Task: estimate the PBE0-D3(BJ)//ωB97X-D3(BJ) result for the loss of F⁻ from ZrF$_2$(OH)$_2$ on gas-phase electron attachment to leave neutral ZrF(OH)$_2$ (remark: not checked against measurements).
Answer: thermochemical threshold E$_{th}$(0 K) 3.34 eV

Task: estimate the B2GP-PLYP-D3(BJ)//ωB97X-D3(BJ) result for the gas-phase dissociative ionization e⁻ + B(NCO)3 → B(NCO)2 + NCO⁺ + 2 e⁻ (remark: not checked against measurements).
Answer: thermochemical threshold E$_{th}$(0 K) 17.43 eV

Task: estimate the B2GP-PLYP-D3(BJ)//ωB97X-D3(BJ) result for the loss of F⁻ from MgFCl on gas-phase electron attachment to leave neutral MgCl (remark: not checked against measurements).
Answer: thermochemical threshold E$_{th}$(0 K) 2.56 eV

Q: What does CCSD(T)//ωB97X-D3(BJ) give for the loss of F⁻ from SeF$_2$ on gas-phase electron attachment to leave neutral SeF (remark: not checked against measurements)?
A: The thermochemical threshold E$_{th}$(0 K) is 0.23 eV.

Q: What does PBE0-D3(BJ)//ωB97X-D3(BJ) give for the loss of I⁻ from IrOI on gas-phase electron attachment to leave neutral IrO (remark: not checked against measurements; a ground state's spin is unsure)?
A: The thermochemical threshold E$_{th}$(0 K) is -0.16 eV.

Task: estimate the B2GP-PLYP-D3(BJ)//ωB97X-D3(BJ) result for the gas-phase ion-pair formation e⁻ + WOCl4(NHMe2) → WOCl4⁻ + HNMe2⁺ + e⁻ (remark: not checked against measurements).
Answer: thermochemical threshold E$_{th}$(0 K) 5.84 eV

Q: What does B2GP-PLYP-D3(BJ)//ωB97X-D3(BJ) give for the gas-phase dissociative ionization e⁻ + SiH(OEt) → SiH⁺ + OEt + 2 e⁻ (remark: not checked against measurements; a structure keeps a stray imaginary mode)?
A: The thermochemical threshold E$_{th}$(0 K) is 12.51 eV.

Q: What does PBE0-D3(BJ)//ωB97X-D3(BJ) give for the gas-phase dissociative ionization e⁻ + c-C4H2F4 → C4H2F3 (SMILES F[C]1C=CC1(F)F) + F⁺ + 2 e⁻ (parent molecule: 3,3,4,4-tetrafluorocyclobutene)?
A: The thermochemical threshold E$_{th}$(0 K) is 22.13 eV.